compound	theory	remark	result
Pb(111)/HfN(001)	r2SCAN+rVV10	-	work of interfacial separation per unit area 1.51 J/m^2; adhesion energy Wad (capped at twice the metal's surface energy) 0.931 J/m^2; contact angle (CA) 0 degrees; interfacial distance 2.96 angstrom
P6/mmm SrPd5(0001) on Fm-3m Cu(111), fit 3	r2SCAN+rVV10	-	interface separation energy 3.36 J/m^2; shortest film–substrate distance 2.41 angstrom; Φ(SrPd5) − Φ(Cu) 0.155 eV
P63mc InN(11-20) on F-43m TiCoSb(110)	r2SCAN+rVV10	-	interface separation energy 2.17 J/m^2; shortest film–substrate distance 1.82 angstrom; dipole-induced potential shift at the interface 0.289 eV
Fm-3m Pt(111) on R-3m Bi3Se4(0001)	r2SCAN+rVV10	-	interface separation energy 1.87 J/m^2; shortest film–substrate distance 2.45 angstrom; Φ(Pt) − Φ(Bi3Se4) 1.09 eV
tetragonal AlGaAs2(100) [zincblende (110)] covered by rhombohedral Bi(0001)	r2SCAN+rVV10	this method failed a lab check: work of separation	interface separation energy 0.459 J/m^2
C2/c SrSiO3(11-1) on Fd-3m Gd2Sn2O7(110)	r2SCAN+rVV10	-	interface separation energy 1.10 J/m^2; shortest film–substrate distance 2.13 angstrom; dipole-induced potential shift at the interface -0.226 eV
CrVO4-type InVO4(001) covered by tetragonal ZrAl3(101), coincidence cell 2	r2SCAN+rVV10	this method failed a lab check: work of separation	interface separation energy 2.51 J/m^2
post-perovskite CaPtO3(010) covered by tetragonal TiAl3(101)	r2SCAN+rVV10	this method failed a lab check: work of separation	interface separation energy 5.92 J/m^2